Simulation summary

V₂FePt₃, (010) film, film thickness ca. 11 Å, Miller indices {110} in the underlying tetragonal lattice, Ni substitution at the outermost Pt positions / GGA-PBEsol (remark: doubtful) / average nearest-neighbor distance ⟨dNN⟩: 2.516 angstrom / z_max − z_min of the atomic positions: 9.068 angstrom / distance from a substituted site to the nearest host atom in the film: 2.432 angstrom